Formula & Symmetry & Theory & Result \\
\hline
Hg$_2$PmTe & No. 63 & r2SCAN+rVV10 & energy of formation -0.91 eV/atom \\
sulvanite Cu3NbS4 & P-43m & HSEsol & calculated least direct gap 3.16 eV; density 4.18 g/cm³; energy above competing phases -57 meV/atom \\
Zn2GeSe4 & I-42m & r²SCAN & Fröhlich coupling α of the electrons 0.474; binding of the electrons' large polaron 13.0 meV; mass of the electrons' large polaron 0.242 mₑ; Fröhlich coupling α of the holes 1.03; binding of the holes' large polaron 28.0 meV; mean energy of the longitudinal polar phonons 27 meV \\
AlV$_2$C MAX phase & No. 194 & PBEsol & phonon-limited resistivity at 300 K along the best direction 12.16 μΩ cm; ratio of the highest to the lowest resistivity by direction 4.01; phonon-limited resistivity at 77 K by Ziman's formula 0.88 μΩ cm; rise of the phonon-limited resistivity with temperature at 300 K 0.461 % per K; Drude lifetime of the electrons at 300 K 19.0 fs; plasma energy in PBEsol 3.99 eV \\